Calculated properties

1. SiO₂(101) (α-cristobalite, single SiOH: 4.9 nm⁻²), N atom (in C8H19HfN2O2; bonded to 2 C and Hf; one of 2 alike) of the adsorbed product of the step O-Hf(NEtMe)3* + AcOH → O-Hf(NEtMe)2(OAc)* + HNEtMe (earlier: Hf(NEtMe)4 binds at O-H and loses NEtMe as HNEtMe), areal coverage of 0.61 per square nanometer: PBEsol ΔSCF on r2SCAN+rVV10 geometries (remark: its lab check passed, but had no case like this; the product may have lower forms) BE(N 1s) relative to E_vac of the surface prior to adsorption (single-line experimental calibration) 402.86 eV